Calculated properties

Task: estimate the PET-MAD result for Mn₃InC (100) (space group Pm3̄m, #221).
Answer: E_ads(H₂, molecular) (MLIP energies and geometries) -0.61 eV